Calculated properties

With PBE+D3(BJ), we obtain for Mo2S3Te in Imm2 a mean electron mass of 0.64 m_e.